Computed values

Q: What does r²SCAN give for Sn on In's site next to interstitial O in InGaZnO4 (P2/m) (Ga and Zn ordered in rows, charge +1, C1 symmetry, local vibrational mode: the only one, mainly a stretch of O-O) (remark: its lab check passed, but had no case like this; the structure may be metastable in r2SCAN)?
A: The isotopic shift in harmonic frequency when the defect's ¹⁶O is replaced by ¹⁸O is -25.2 cm^-1 and the harmonic ¹⁶O → ¹⁸O isotope shift for an O atom 1.44 Å from the defect O atom is -30.5 cm^-1.

Q: What does r²SCAN give for interstitial N next to interstitial O in 4H-SiC (P63mc) (4H polytype, charge -1, Cs symmetry, local vibrational mode: the 5th highest of 5, in a phonon gap) (remark: its lab check passed, but had no case like this)?
A: The ν_harm(¹⁵N) − ν_harm(¹⁴N) for isotopic substitution of the defect N is -2.0 cm^-1 and the isotopic shift in harmonic frequency when the defect's ¹⁶O is replaced by ¹⁸O is -2.3 cm^-1.

Q: What does r²SCAN give for interstitial H in anatase TiO2 (I41/amd) (charge +1, Cs symmetry, local vibrational mode: the 2nd highest of 2, a bend or wag of H across its bond to O) (remark: may lie within the host's longitudinal optical band)?
A: The harmonic wavenumber shift Δν for ¹⁸O-for-¹⁶O substitution at one oxygen atom 0.98 Å from the defect's hydrogen is -2.6 cm^-1.

Q: What does r²SCAN give for the C–Li complex (C_O–Liᵢ) in alpha-quartz O₂Si (charge 0, C1 symmetry, local vibrational mode: the highest of 2 found about its light atoms, in a phonon gap) (remark: its lab check passed, but had no case like this; further local modes may be missing)?
A: The Δω_harm (¹²C→¹³C at defect C) is -28.7 cm^-1.

Task: estimate the r²SCAN result for the C–H complex (C_Ge–Hᵢ) in diamond-cubic Ge (at the measured lattice, charge -1, C3v symmetry, local vibrational mode: the 2nd highest of 4, a bend or wag of H across its bond to C, 2-fold degenerate).
Answer: harmonic frequency shift on replacing the defect's hydrogen with deuterium -287.5 cm^-1, ratio of harmonic wavenumbers before and after replacing the H atom in the defect with deuterium 1.372 and Δω_harm (¹²C→¹³C at defect C) -1.5 cm^-1

Task: estimate the r²SCAN result for N on O's site next to Si on In's site in bixbyite In2O3 (Ia-3) (charge 0, C1 symmetry, local vibrational mode: the highest of 7 found about its light atoms, shared by the defect's Si and N) (remark: its lab check passed, but had no case like this; the structure may be metastable in r2SCAN).
Answer: ν_harm(¹⁵N) − ν_harm(¹⁴N) for isotopic substitution of the defect N -22.5 cm^-1 and change in harmonic wavenumber when the defect's silicon-28 atom is replaced by silicon-30 -5.7 cm^-1

Q: What does r²SCAN give for the Se–O complex (Se_Si–Oᵢ) in c-Si (charge 0, Cs symmetry, local vibrational mode: the 2nd highest of 2, mostly of atoms other than the defect's O)?
A: The isotopic shift in harmonic frequency when the defect's ¹⁶O is replaced by ¹⁸O is -3.0 cm^-1.

Task: estimate the r²SCAN result for the C–Lu complex (CO–LuHf) in baddeleyite-type HfO₂ (charge +3, at a 3-fold site of O, C1 symmetry, local vibrational mode: the highest of 3) (remark: its lab check passed, but had no case like this; the structure may be metastable in r2SCAN).
Answer: Δω_harm (¹²C→¹³C at defect C) -31.4 cm^-1 and harmonic wavenumber shift Δν for ¹⁸O-for-¹⁶O substitution at one oxygen atom 1.31 Å from the defect's carbon -19.7 cm^-1

Task: estimate the r²SCAN result for an interstitial C atom (Cᵢ) in wurtzite AlN (P6₃mc) (charge +2, C3v symmetry, local vibrational mode: the only one, mainly a stretch of N-C).
Answer: Δω_harm (¹²C→¹³C at defect C) -44.4 cm^-1 and Δω_harm (¹⁴N → ¹⁵N at an N site 1.19 Å from the defect C) -29.2 cm^-1

Task: estimate the r²SCAN result for a N atom occupying an O lattice site (NO) in monoclinic HfO₄Zr (Pc) (polar orthorhombic phase, Hf and Zr in alternate (001) planes, charge +3, at a 3-fold site of O, C1 symmetry, local vibrational mode: the 2nd highest of 2, mainly a stretch of O-N) (remark: its lab check passed, but had no case like this; the structure may be metastable in r2SCAN; may lie within the host's longitudinal optical band).
Answer: ν_harm(¹⁵N) − ν_harm(¹⁴N) for isotopic substitution of the defect N -16.5 cm^-1 and harmonic wavenumber shift Δν for ¹⁸O-for-¹⁶O substitution at one oxygen atom 1.46 Å from the defect's nitrogen -12.0 cm^-1

Q: What does r²SCAN give for an interstitial C atom (Cᵢ) in baddeleyite (O₂Zr) (charge +4, C1 symmetry, local vibrational mode: the 4th highest of 4) (remark: its lab check passed, but had no case like this; the structure may be metastable in r2SCAN; may lie within the host's longitudinal optical band)?
A: The Δω_harm (¹²C→¹³C at defect C) is -22.6 cm^-1.

Q: What does r²SCAN give for C on Al's site next to C on Al's site in α-Al2O3 (R-3c) (charge +2, Ci symmetry, local vibrational mode: the 3rd highest of 6, shared by the defect's C and C) (remark: its lab check passed, but had no case like this)?
A: The Δω_harm (¹²C→¹³C at both defect C atoms) is -38.7 cm^-1.

Q: What does r²SCAN give for the Ge–H complex (Ge_Ga–Hᵢ) in monoclinic Ga₂O₃ (charge 0, at a 4-fold site of Ga, C1 symmetry, local vibrational mode: the 2nd highest of 3, mainly a stretch of Ga-H)?
A: The harmonic frequency shift on replacing the defect's hydrogen with deuterium is -373.9 cm^-1 and the ratio of harmonic wavenumbers before and after replacing the H atom in the defect with deuterium is 1.370.

Task: estimate the r²SCAN result for the O–O complex (Oᵢ–Oᵢ) in beta-N₄Si₃ (P6₃/m) (charge -2, C1 symmetry, local vibrational mode: the only one found about its light atoms, an asymmetric N-N-Si stretch) (remark: the defect has a further local mode, which wasn't calculated; may lie within the host's longitudinal optical band).
Answer: ν_harm(¹⁵N) − ν_harm(¹⁴N) for isotopic substitution of the defect N -20.0 cm^-1 and harmonic isotopic shift on substituting ¹⁵N for ¹⁴N at a site 1.45 Å from the defect's N -10.5 cm^-1

Task: estimate the r²SCAN result for a Si self-interstitial (Siᵢ) in zinc-blende GeSi (an ordered alloy, charge 0, C1 symmetry, local vibrational mode: the highest of 4).
Answer: change in harmonic wavenumber when the defect's silicon-28 atom is replaced by silicon-30 -7.8 cm^-1

Task: estimate the r²SCAN result for a Si atom occupying a Zn lattice site (SiZn) in B4 OZn (charge +2, C3v symmetry, local vibrational mode: the highest of 3, 2-fold degenerate) (remark: its lab check passed, but had no case like this).
Answer: change in harmonic wavenumber when the defect's silicon-28 atom is replaced by silicon-30 -12.6 cm^-1

Task: estimate the r²SCAN result for a N-on-Ga antisite defect (NGa) in α-GaN (charge +2, Cs symmetry, local vibrational mode: the 7th highest of 7, mostly of atoms other than the defect's N, in a phonon gap) (remark: its lab check passed, but had no case like this).
Answer: ν_harm(¹⁵N) − ν_harm(¹⁴N) for isotopic substitution of the defect N -1.4 cm^-1

Task: estimate the r²SCAN result for F on O's site next to Ti on Hf's site in HfSiO4 (I41/amd) (charge +1, Cs symmetry, local vibrational mode: the only one, mainly a stretch of Si-F, in a phonon gap) (remark: its lab check passed, but had no case like this).
Answer: Δω_harm (²⁸Si→³⁰Si, one Si at 1.65 Å from defect F) -8.6 cm^-1